Calculated properties

At the WC level, PdSb in F-43m shows a density of electronic states g(E) within roughly 0.2 eV on either side of the Fermi level of 0.756 states/eV per atom and an avg. Fermi velocity vF of 7.769 10⁵ m/s.